{"formula": "Cu", "sg": "Fm-3m", "case": "solute In on the (111) surface, unreconstructed, with the B step (close-packed, with a triangular microfacet), on the vicinal (332) surface with terraces 11.7 Å wide, one In per 7.6 Å of step, with In as an adatom on the terrace, in an fcc hollow", "xc": "PBEsol", "remark": "not checked against measurements; on a coarse k-mesh", "relative energy (lowest-energy terrace adatom site set to zero) [eV]": 0.00}